Compound & Symmetry & Case & Method & Seebeck coefficient at 600 K and an electron concentration of 10²⁰ cm⁻³ in the constant relaxation time approximation [μV/K] & Transport effective mass of electrons for n = 10²⁰ cm⁻³ at 600 K [mₑ] & n-type N$_{v}$*K* at 600 K and a carrier density of 10²⁰ cm⁻³ & Maximum n-type power factor at 600 K (τ = 10 fs) [μW/(cm K²)] & Maximum n-type power factor along the best axis at 600 K (τ = 10 fs) [μW/(cm K²)] & n-type power factor anisotropy at 600 K (best-axis peak over worst-axis value at the same doping) \\
\hline
tetradymite Bi$_{2}$Te$_{2}$S & - & temperature: 600, bands: hse06, doping: 20 & Boltzmann transport at a constant relaxation time (r2SCAN's bands fitted to HSE06's, with spin-orbit coupling) & -67 & 0.24 & 1.0 & 6.1 & 9.2 & 74.3 \\
tetragonal Mg$_{5}$Te$_{4}$S & I$\bar{4}$ & temperature: 600, bands: hse06, doping: 20 & Boltzmann transport at a constant relaxation time (r2SCAN's bands fitted to HSE06's, with spin-orbit coupling) & -126 & 0.29 & 2.4 & 19.7 & 20.0 & 1.0 \\